Calculated properties

r2SCAN gives B2 YbIr a N(E_F) of 1.67 per eV per atom.